Simulation summary

ordered Cd0.6Zn0.4S0.6Te0.4 in #119 by DFT (r2SCAN) → formation energy per atom -0.70 eV/atom
In5BAs6 in #6 by DFT (LDA) → formation energy per atom -0.04 eV/atom
IrRuLaB2 in #119 by r²SCAN+SOC → formation energy per atom -0.68 eV/atom
SnCd2Br6 in #12, nanosheet, 1-layer by PET-MAD-S 1.6+D3(BJ) (machine-learned potential) → formation energy per atom -1.08 eV/atom
Cr2NbMoN4 in P3m1 by MACE-MPA-0 (machine-learned potential) → formation energy per atom -0.54 eV/atom
Sc2S2Te in Immm by DFT (r2SCAN) → formation energy per atom -1.96 eV/atom
Cs2ZnSbH in P21/m by PET-OMat-S (machine-learned potential) → formation energy per atom -0.35 eV/atom
In2Ga2S3Se in Cm by rev-vdW-DF2 → formation energy per atom -0.61 eV/atom
Ag3BaSb2 in #12 by r²SCAN+SOC (remark: doubtful: it includes the strain energy of another functional's geometry) → formation energy per atom -0.46 eV/atom
RuLa6Te5 in #12 by DFT (r2SCAN) → formation energy per atom -1.60 eV/atom
ordered GaTe0.125Se0.375S0.5 in #8 by r²SCAN+D3(BJ) → formation energy per atom -0.70 eV/atom
In5AgMg4 in #123 by DFT (r2SCAN) → formation energy per atom -0.11 eV/atom
CuRuYLa in #216 by DFT (PBEsol) → formation energy per atom -0.17 eV/atom
Sn6CuAu3Pd2 in #164 by r²SCAN+SOC (remark: doubtful: it includes the strain energy of another functional's geometry) → formation energy per atom -0.25 eV/atom
Zn3HgCd2Se6 in #156 by PET-OMat-S (machine-learned potential) → formation energy per atom -0.57 eV/atom
Cd2Cs2SPo2 in #12 by hybrid DFT (HSE06) → formation energy per atom -0.87 eV/atom
U4Sb4Bi3As in I-42m by PET-OMat-S (machine-learned potential) → formation energy per atom -0.16 eV/atom
ordered Mg0.25Zn0.5Hg0.25S0.25Te0.75 in #38 by AM05 (remark: doubtful: it includes the strain energy of another functional's geometry) → formation energy per atom -0.43 eV/atom
Ag2MgSiS4 in #121 by DFT (LDA) (remark: doubtful: it includes the strain energy of another functional's geometry) → formation energy per atom -0.71 eV/atom
Zn2AgF5 in Cmcm by hybrid DFT (HSE06) → formation energy per atom -2.13 eV/atom
ZnPtTi4 in #123 by SevenNet-l3i5 (machine-learned potential) → formation energy per atom -0.49 eV/atom
Zr3C2N in #164 by DFT (PBEsol) → formation energy per atom -1.31 eV/atom
Pt6Y2Si in #166 by optB86b-vdW (remark: doubtful: it includes the strain energy of another functional's geometry) → formation energy per atom -1.09 eV/atom
Cu3AgGe2S6 in P1 by PET-OMAD-S (machine-learned potential) → formation energy per atom -0.33 eV/atom
Bi3Sb3S2Te7 in #1 by r²SCAN+D3(BJ) → formation energy per atom -0.21 eV/atom
NiCo3Zr4Ge4 in #121 by SevenNet-0 (machine-learned potential) → formation energy per atom -0.72 eV/atom
Mo6Nb5Ta in #71 by MACE-MPA-0 (machine-learned potential) → formation energy per atom -0.13 eV/atom
Ni3PtCo3 in #176 by DFT (PBEsol) → formation energy per atom -0.02 eV/atom
Nb2Cu3Al in P63/mmc by PET-OMat-S (machine-learned potential) → formation energy per atom -0.14 eV/atom
Pt2SnV2Se10 in #8 by MACE-MPA-0 (machine-learned potential) (remark: doubtful: it includes the strain energy of another functional's geometry) → formation energy per atom -0.46 eV/atom
InScSe3 in #36 by PET-MAD-S 1.6+D3(BJ) (machine-learned potential) → formation energy per atom -1.28 eV/atom
Ru2ScZr2Mg in #107 by PET-MAD-S 1.6 (machine-learned potential) → formation energy per atom -0.47 eV/atom